Simulation summary

HSE06 on r²SCAN geometries gives an O atom (bonded to 1 Ga and 2 Zn; 3.81 Å from the defect) at interstitial H (charge +1; as a hydroxyl; nearest metals In at 2.4 Å, Zn at 2.5 Å, Zn at 2.6 Å, In at 2.6 Å and Ga at 2.7 Å) in amorphous-phase InGaZnO4 (remark: such values missed their lab check; a learned potential made the glass; the sign means little, as η is near 1) a C_Q (e²qQ/h) of ¹⁷O of 2.51 MHz.
HSE06 on r²SCAN geometries predicts that an O atom (bonded to 1 In and 3 Zn; to 2 In and 2 Zn without the defect; 3.49 Å from the defect) at interstitial H (charge +1; as a hydroxyl; nearest metals Zn at 2.3 Å, In at 2.5 Å, Zn at 2.7 Å, Zn at 2.7 Å and Zn at 2.8 Å) in amorphous ternary oxide containing indium and zinc in a mole ratio of 1 to 3 (remark: such values missed their lab check; a learned potential made the glass; includes a lasting rearrangement of the glass) has a C_Q (e²qQ/h) of ¹⁷O of 3.47 MHz.
r²SCAN gives an O atom (bonded to 1 In and 3 Zn; 3.63 Å from the defect) at interstitial H (charge +1; as a hydroxyl; nearest metals Zn at 2.3 Å, Zn at 2.5 Å, In at 2.5 Å, In at 2.7 Å and In at 2.9 Å) in amorphous phase of In-Ga-Zn-O with 5:1:6 cation stoichiometry (remark: such values missed their lab check; a learned potential made the glass) a C_Q (e²qQ/h) of ¹⁷O of 2.25 MHz and an asymmetry η_Q of the quadrupole coupling tensor of 0.77.
r²SCAN predicts that an O atom (bonded to 4 Zn at 1.91 to 2.13 Å) in amorphous In-Zn oxide (In:Zn = 1:2) (defect-free, quenched sample 2) (remark: such values missed their lab check; a learned potential made the glass) has a C_Q (e²qQ/h) of ¹⁷O of 3.24 MHz and an asymmetry η_Q of the quadrupole coupling tensor of 0.42.
r²SCAN gives an O atom (bonded to 2 In and 1 Ga; to 2 In, 1 Ga and 1 Zn without the defect; 3.84 Å from the defect) at interstitial H (charge +1; as a hydroxyl; nearest metals In at 2.6 Å, Ga at 2.6 Å, In at 2.6 Å, Ga at 2.6 Å and In at 2.9 Å) in amorphous phase of In-Ga-Zn-O with 2:1:1 cation stoichiometry (remark: such values missed their lab check; a learned potential made the glass; includes a lasting rearrangement of the glass) a C_Q (e²qQ/h) of ¹⁷O of 5.63 MHz and an asymmetry η_Q of the quadrupole coupling tensor of 0.35.
HSE06 on r²SCAN geometries gives an O atom (bonded to 3 In; 3.08 Å from the defect) at interstitial H (charge +1; as a hydroxyl; nearest metals Zn at 2.3 Å, In at 2.6 Å, In at 2.6 Å, Zn at 2.6 Å and In at 3.0 Å) in amorphous phase of In-Ga-Zn-O with 4:2:3 cation stoichiometry (remark: such values missed their lab check; a learned potential made the glass; the structure isn't a minimum in HSE06; includes a lasting rearrangement of the glass) a C_Q (e²qQ/h) of ¹⁷O of 5.00 MHz.
LAK on r²SCAN geometries gives an O atom (bonded to 3 Ga at 1.91 to 1.95 Å) in amorphous-phase Ga2O3 (quenched, defect-free, sample ID 3) (remark: such values missed their lab check; a learned potential made the glass; the sign means little, as η is near 1) a C_Q (e²qQ/h) of ¹⁷O of 3.90 MHz.
LAK on r²SCAN geometries predicts that an O atom (bonded to 2 In and 1 Zn at 1.98 to 2.06 Å) in amorphous phase of In-Ga-Zn-O with 2:2:1 cation stoichiometry (quenched, defect-free, sample ID 2) (remark: such values missed their lab check; a learned potential made the glass) has a C_Q (e²qQ/h) of ¹⁷O of 4.89 MHz.
r²SCAN predicts that an O atom (bonded to 1 In, 1 Ga and 2 Zn; 2.39 Å from the defect) at an O vacancy holding one H (charge +1; as H on metal; the missing O was bonded to 2 In, 1 Ga and 1 Zn; nearest metals In at 1.8 Å, Zn at 2.2 Å, Ga at 2.2 Å, In at 2.5 Å and Zn at 3.4 Å) in amorphous phase of In-Ga-Zn-O with 1:3:6 cation stoichiometry (remark: such values missed their lab check; a learned potential made the glass; includes a lasting rearrangement of the glass) has a C_Q (e²qQ/h) of ¹⁷O of -1.80 MHz and an asymmetry η_Q of the quadrupole coupling tensor of 0.34.
r²SCAN predicts that an O atom (bonded to 2 In and 1 Ga; 3.68 Å from the defect) at an O vacancy holding two H (charge +2; as one H on metal and a hydroxyl; the missing O was bonded to 1 Ga and 3 Zn; nearest metals Zn at 1.8 Å, Zn at 1.9 Å, Zn at 2.1 Å, Ga at 2.4 Å and In at 3.4 Å) in amorphous phase of In-Ga-Zn-O with 1:2:1 cation stoichiometry (remark: such values missed their lab check; a learned potential made the glass) has a C_Q (e²qQ/h) of ¹⁷O of 5.96 MHz and an asymmetry η_Q of the quadrupole coupling tensor of 0.56.
r²SCAN predicts that an O atom (bonded to 1 In, 2 Ga and 1 Zn at 1.87 to 2.46 Å) in amorphous phase of In-Ga-Zn-O with 1:3:2 cation stoichiometry (quenched, defect-free, sample ID 7) (remark: such values missed their lab check; a learned potential made the glass) has a C_Q (e²qQ/h) of ¹⁷O of -2.23 MHz and an asymmetry η_Q of the quadrupole coupling tensor of 0.83.
LAK on r²SCAN geometries predicts that an O atom (bonded to 1 In and 2 Ga at 1.81 to 2.09 Å) in amorphous phase of In-Ga-Zn-O with 2:3:1 cation stoichiometry (quenched, defect-free, sample ID 2) (remark: such values missed their lab check; a learned potential made the glass) has a C_Q (e²qQ/h) of ¹⁷O of 6.07 MHz.
HSE06 on r²SCAN geometries gives an O atom (bonded to 3 In at 2.01 to 2.12 Å) in amorphous-phase In2O3 (quenched, defect-free, sample ID 4) (remark: such values missed their lab check; a learned potential made the glass) a C_Q (e²qQ/h) of ¹⁷O of 4.31 MHz.
LAK on r²SCAN geometries gives an O atom (bonded to 3 In at 2.09 to 2.14 Å) in amorphous phase of In-Ga-Zn-O with 10:1:1 cation stoichiometry (quenched, defect-free, sample ID 3) (remark: such values missed their lab check; a learned potential made the glass) a C_Q (e²qQ/h) of ¹⁷O of 4.52 MHz.
r²SCAN gives an O atom (bonded to 1 In, 1 Ga and 2 Zn; 2.89 Å from the defect) at an O vacancy (charge 0; the missing O was bonded to 2 In and 2 Zn; nearest metals Zn at 1.7 Å, Zn at 1.8 Å, In at 2.4 Å, In at 2.7 Å and Zn at 2.7 Å) in amorphous phase of In-Ga-Zn-O with 5:1:3 cation stoichiometry (remark: such values missed their lab check; a learned potential made the glass) a C_Q (e²qQ/h) of ¹⁷O of 2.52 MHz and an asymmetry η_Q of the quadrupole coupling tensor of 0.60.
HSE06 on r²SCAN geometries predicts that an O atom (bonded to 2 In and 1 Ga at 1.92 to 2.24 Å) in amorphous In-Ga oxide (In:Ga = 3:1) (defect-free, quenched sample 3) (remark: such values missed their lab check; a learned potential made the glass) has a C_Q (e²qQ/h) of ¹⁷O of 2.90 MHz.